Q: What does RPBE//rev-vdW-DF2 give for the reaction Mo((CH3)3CN)2Cl2* + O* → Mo(CH3C(CH2)(CH3)N)((CH3)3CN)Cl2* + OH* on Mo(110) (remark: this method puts whole depositions too far uphill)?
A: The reaction energy (each species adsorbed separately) is 1.03 eV.

Q: What does RPBE//rev-vdW-DF2 give for the reaction RuO2* → RuO* + O* on Ru(0001) precovered with 5.9 I per nm² (1.02 nm² cell) (remark: this method puts whole depositions too far uphill)?
A: The reaction energy (each species adsorbed separately) is -0.54 eV.